Simulation summary

We ran DFT (r2SCAN) on K$_{2}$Li$_{4}$SrGe$_{24}$P$_{24}$ (space group No. 83) and found that its formation energy is -0.21 eV/atom.
We ran hybrid DFT (HSE06) on LaCu$_{12}$Zn$_{5}$AlGe$_{5}$Se$_{24}$ (space group No. 5) and found that its formation energy is -0.56 eV/atom.
When CaTa$_{2}$F$_{12}$ (space group No. 4) is calculated with hybrid DFT (HSE06), the theoretical E$_{g}$^dir is 8.76 eV.
We ran r²SCAN+rVV10 on KAgSe (space group No. 194) and found that its shear modulus G is 20 GPa and its tensile modulus is 50 GPa.
When Cs3LiSi4 (space group Pnma) is calculated with DFT (r2SCAN), the average volume per atom is 34.3 Å^3/atom.
When Hf$_{5}$Nb$_{4}$C$_{6}$ (space group No. 12) is calculated with DFT (r2SCAN), the average volume per atom is 13.9 Å^3/atom.
When the (02$\bar{2}$1) facet of LaAl(CN$_{2}$)$_{3}$ (space group No. 161) is calculated with DFT (r2SCAN), the surface energy γ is 0.56 J/m^2.
When BaHgSe (space group P63/mmc) is calculated with DD-r²SCANH with spin-orbit coupling, the theoretical energy gap is 0.92 eV.
When the H interstitial (H$_{\mathrm{i}}$) in ordered Mg$_{0.25}$Zn$_{0.75}$Se (space group No. 215) is calculated with the study of a defect (r²SCAN, against HSE06's band edges), the ΔH$_{f}$ of the defect at E$_{F}$ = E$_{VBM}$ + E$_{g}$/2 in its most favorable growth limit is 1.89 eV.
We ran r²SCAN+rVV10 on Bi$_{2}$GeTe$_{5}$ (space group No. 2) and found that its K$_{0}$ is 31 GPa.
We ran hybrid DFT (HSE06) on Ga2Te3 (space group Cc) and found that its theoretical E$_{g}$^dir is 1.51 eV and its theoretical band gap with SOC is 1.14 eV. In the lab, Ga2Te3 (sphalerite, F-43m) shows a band gap of 1.35 eV (298 K).
We ran RPBE on the (0001) facet of Ni$_{9}$Si$_{2}$As (space group No. 164) (slab: large) and found that its E$_{ads}$ of H$_{2}$O (RPBE) is -0.10 eV, its E$_{ads}$ of NH$_{3}$ (RPBE) is -0.56 eV and its RPBE adsorption energy difference (H$_{2}$O minus NH$_{3}$) is 0.46 eV.
We ran an optimally tuned hybrid (PBE-based) on Y$_{2}$HfS$_{5}$ (space group No. 62) and found that its tuned amount of Fock exchange in the short range is 26.4 % and its mean-square spread of the Wannier orbital chosen for optimal tuning is 2.47 Å².
When Li$_{2}$PbCd$_{13}$Se$_{16}$ (space group No. 121) is calculated with r²SCAN+rVV10, the magnetization M is 0.00 μB/atom.
We ran r²SCAN+rVV10 on the (011) facet of GaAs (gallium arsenide) (space group No. 62) and found that its surface energy γ is 0.55 J/m^2. Experiment gives GaAs (F-43m) a surface energy of 0.76 J/m² ((110) face, fracture surface energy).
We ran r²SCAN+rVV10 on Rb2Ta3Ru8In2Sn5 (space group P4/mmm) and found that its formation energy is -0.31 eV/atom.
We ran DFT (r2SCAN) on Mn$_{3}$ZnC (space group No. 221) and found that its density is 6.43 g/cm3, its decomposition energy ΔE$_{d}$ (compound minus competing phases) is -26 meV per atom, its cohesive energy per atom is 3.87 eV/atom and its electronic density of states at the Fermi level N(E$_{F}$) is 0.38 per eV per atom.
We ran DFT (r2SCAN) on the (001) facet of Zn$_{2}$InTi$_{2}$TaO$_{10}$ (space group No. 57) and found that its surface energy γ is 0.93 J/m^2.
We ran DFT (r2SCAN) on TiIr$_{7}$ (space group No. 225) and found that its density is 20.31 g/cm3, its decomposition energy ΔE$_{d}$ (compound minus competing phases) is -18 meV per atom, its cohesive energy per atom is 7.23 eV/atom and its electronic density of states at the Fermi level N(E$_{F}$) is 0.57 per eV per atom.
We ran DFT (r2SCAN) on 3R-AgRhO$_{2}$ (elements: metals) and found that its ΔE for the lowest-energy site swap of two unlike atoms is 3.46 eV.
We ran hybrid DFT (HSE06) on Ir$_{3}$S$_{8}$ (space group No. 148) and found that its theoretical energy gap is 0.78 eV.
When Zr7C6 (space group R-3) (ion: Cu, by: interstitial, directions: 1) is calculated with r²SCAN (on a learned potential's structures, which DFT didn't relax again where its forces were small, with any size correction from that potential's own relaxations), the interstitial Cu migration barrier along the lowest-energy path is 4.22 eV.
When CsBa$_{6}$ScRu$_{4}$O$_{18}$ (space group No. 156) is calculated with r²SCAN+rVV10, the maximum on-site magnetic moment is 1.47 μ_B, the saturation magnetization is 0.00 T and the lowest energy among non-FM spin configurations, referenced to FM is -76.5 meV per magnetic atom.
When PbCuV$_{2}$O$_{8}$ (space group No. 12) is calculated with r²SCAN+U, the theoretical energy gap is 1.07 eV.